L12 Mn3Rh by r²SCAN -> partial DOS of Mn 3d states at EF per eV and Mn atom 0.31, partial DOS of Rh 4d states at EF per eV and Rh atom 0.18
tetragonal Cu-Zn-Ga compound CuZn2Ga in P4/mmm by r²SCAN -> partial DOS of Cu 3d states at EF per eV and Cu atom 0.095, partial DOS of Zn 3d states at EF per eV and Zn atom 0.011, partial DOS of Ga 4s states at EF per eV and Ga atom 0.076, partial DOS of Ga 4p states at EF per eV and Ga atom 0.44
trigonal zirconium nitride (Zr6N) in P-31m by r²SCAN -> partial DOS of Zr 4d states at EF per eV and Zr atom 0.87, partial DOS of N 2p states at EF per eV and N atom 0.065
rhombohedral Sc-Fe-Co compound Sc2Fe3Co in R-3m by r²SCAN -> partial DOS of Sc 3d states at EF per eV and Sc atom 0.19, partial DOS of Fe 3d states at EF per eV and Fe atom 0.29, partial DOS of Co 3d states at EF per eV and Co atom 0.16
rhombohedral Sc-Co-Pt compound Sc4CoPt2 in R-3m by r²SCAN -> partial DOS of Sc 3d states at EF per eV and Sc atom 0.38, partial DOS of Co 3d states at EF per eV and Co atom 0.18, partial DOS of Pt 5d states at EF per eV and Pt atom 0.067
tetragonal Sc-Cu-Al compound ScCu5Al2 in P4/mmm by r²SCAN -> partial DOS of Sc 3d states at EF per eV and Sc atom 0.83, partial DOS of Cu 3d states at EF per eV and Cu atom 0.10, partial DOS of Al 3p states at EF per eV and Al atom 0.37
BaNi2Cu3 in Cmcm by r²SCAN -> partial DOS of Ba 5d states at EF per eV and Ba atom 0.53, partial DOS of Ni 3d states at EF per eV and Ni atom 1.11, partial DOS of Cu 3d states at EF per eV and Cu atom 0.19
monoclinic Ca-Al-Sn compound Ca2AlSn2 in C2/m by r²SCAN -> partial DOS of Ca 3d states at EF per eV and Ca atom 0.25, partial DOS of Al 3p states at EF per eV and Al atom 0.16, partial DOS of Sn 5s states at EF per eV and Sn atom 0.032, partial DOS of Sn 5p states at EF per eV and Sn atom 0.28
orthorhombic Ca-Mg compound Ca3Mg2 in Fdd2 by r²SCAN -> partial DOS of Ca 3d states at EF per eV and Ca atom 0.84
trigonal BiTiGeO6 in P-31c by r²SCAN -> partial DOS of Bi 6s states at EF per eV and Bi atom 0.55, partial DOS of Bi 6p states at EF per eV and Bi atom 0.020, partial DOS of Ti 3d states at EF per eV and Ti atom 0.15, partial DOS of Ge 4s states at EF per eV and Ge atom 0.007, partial DOS of Ge 4p states at EF per eV and Ge atom 0.030, partial DOS of O 2p states at EF per eV and O atom 0.28
cubic Sc-Mg-Co compound Sc4MgCo in F-43m by r²SCAN -> partial DOS of Sc 3d states at EF per eV and Sc atom 1.16, partial DOS of Co 3d states at EF per eV and Co atom 0.46
CsRbAs in Pmma by r2SCAN+rVV10 -> partial DOS of As 4s states at EF per eV and As atom 0.001, partial DOS of As 4p states at EF per eV and As atom 0.89